Computed values

gaseous MnCp(CO)(N2)⁺, sextet, cation of: carbonyl(cyclopentadienyl)(dinitrogen)manganese by B2GP-PLYP-D3(BJ)//ωB97X-D3(BJ) (remark: a ground state's spin is unsure) => ΔE_elec (quartet − sextet) 0.32 eV